crystal & space group & system & measured & theory & remark & magnetic moment [μB/atom] \\
\hline
yttrium iron oxide (YFeO3) & R-3c, no. 167 & - & - & AM05 & - & 0.55 \\
Co-Cu compound Co3Cu & I4/mmm, no. 139 & ε_biax = +1.6% in the (110) plane & - & PBEsol & - & 1.26 \\
HgV2P4O14 & P-1 & - & - & PBE+U & - & 0.19 \\
Eu2GaAl3 & R-3m & - & - & WC & - & 2.39 \\
double perovskite Ba2LuRuO6 & - & - & - & r²SCAN & not the ground state & 0.30 \\
Fe-Co-Cu compound Fe2CoCu & P2/m, no. 10 & ε_biax = +3.6% in the (001) plane & - & PBEsol & - & 1.74 \\
Gd-Rh-Cd compound Gd10RhCd3 & P63/mmc, no. 194 & - & - & PBE+U & - & 5.37 \\
B20 MnSi & - & - & saturation moment per atom 0.2 μB (B20, spontaneous moment per Mn; helimagnetic in zero field) & PW91 & - & 0.45 \\